First-principles data

## SrZn2Sb2 (space group P-3m1), neutral Sb vacancy, 30-atom cell
PBEsol results
average outward breathing displacement of the defect's nearest neighbours: -0.386 Å
greatest distance moved by any host atom: 1.054 Å

## hexagonal ordered TaAs$_{0.5}$P$_{0.5}$ (space group #187), neutral vacant phosphorus site ($\mathrm{Va_{P}}$), 36 atoms per supercell
PBEsol results
average outward breathing displacement of the defect's nearest neighbours: 0.000 Å
greatest distance moved by any host atom: 0.030 Å

## trigonal Se (space group #152), neutral monovacancy ($\mathrm{Va_{Se}}$), 27 atoms per supercell
PBEsol results
average outward breathing displacement of the defect's nearest neighbours: -0.148 Å
greatest distance moved by any host atom: 0.206 Å

## layered α-LiAlO$_2$, neutral vacant lithium site ($\mathrm{Va_{Li}}$), 52 atoms per supercell
PBEsol results
average outward breathing displacement of the defect's nearest neighbours: 0.055 Å
greatest distance moved by any host atom: 0.094 Å

## SnGe3Si2N8 (space group Pm), neutral N vacancy (site 1 of 8), 28-atom cell
PBEsol results
average outward breathing displacement of the defect's nearest neighbours: -0.146 Å
greatest distance moved by any host atom: 0.475 Å

## CdI2-type FeI$_2$, neutral vacant iodine site ($\mathrm{Va_{I}}$), 24 atoms per supercell
rev-vdW-DF2 results
average outward breathing displacement of the defect's nearest neighbours: 0.713 Å
greatest distance moved by any host atom: 0.893 Å

## rhombohedral Zr$_3$NbC$_4$ (space group #166), neutral vacant zirconium site ($\mathrm{Va_{Zr}}$) (site 1 of 2), 32 atoms per supercell
PBE results
average outward breathing displacement of the defect's nearest neighbours: 0.080 Å
greatest distance moved by any host atom: 0.088 Å

## rutile-type SiO$_2$, neutral vacant silicon site ($\mathrm{Va_{Si}}$), (001)-oriented, in-plane biaxial strain of -3.6%, supercell size 24 atoms
PBE results
average outward breathing displacement of the defect's nearest neighbours: 0.094 Å
greatest distance moved by any host atom: 0.125 Å

## tetragonal Hf$_4$CN$_2$ (space group #139), neutral vacant carbon site ($\mathrm{Va_{C}}$), 35 atoms per supercell
r²SCAN results
average outward breathing displacement of the defect's nearest neighbours: 0.022 Å
greatest distance moved by any host atom: 0.055 Å

## Fe3Co3O8 (space group R-3m), neutral Fe-on-Co antisite (6-fold site), 28-atom cell
PBEsol results
average outward breathing displacement of the defect's nearest neighbours: 0.010 Å
greatest distance moved by any host atom: 0.028 Å

## monoclinic GaAl$_5$As$_6$ (space group #8), neutral vacant arsenic site ($\mathrm{Va_{As}}$) (site 4 of 6), 36 atoms per supercell
r²SCAN results
average outward breathing displacement of the defect's nearest neighbours: -0.140 Å
greatest distance moved by any host atom: 0.407 Å

## perovskite KTaO$_3$, neutral vacant oxygen site ($\mathrm{Va_{O}}$), 35 atoms per supercell
r²SCAN results
average outward breathing displacement of the defect's nearest neighbours: 0.127 Å
greatest distance moved by any host atom: 0.127 Å

## trigonal TiNb$_2$Mo$_2$N$_5$ (space group #156), neutral titanium antisite on the molybdenum site ($\mathrm{Ti_{Mo}}$) (site 1 of 2), 40 atoms per supercell
PBE results
average outward breathing displacement of the defect's nearest neighbours: -0.006 Å
greatest distance moved by any host atom: 0.017 Å

## trigonal CrHf$_2$CN$_2$ (space group #156), neutral carbon antisite on the nitrogen site ($\mathrm{C_{N}}$) (next to 6 Hf), 24 atoms per supercell
PBEsol results
average outward breathing displacement of the defect's nearest neighbours: -0.018 Å
greatest distance moved by any host atom: 0.025 Å

## cubic ordered Hf$_{0.25}$Zr$_{0.75}$C (space group #221), neutral zirconium antisite on the hafnium site ($\mathrm{Zr_{Hf}}$), 32 atoms per supercell
r²SCAN results
average outward breathing displacement of the defect's nearest neighbours: 0.014 Å
greatest distance moved by any host atom: 0.014 Å

## MgZnO2 (space group R-3m), neutral Mg vacancy, 28-atom cell
LDA results
average outward breathing displacement of the defect's nearest neighbours: 0.176 Å
greatest distance moved by any host atom: 0.180 Å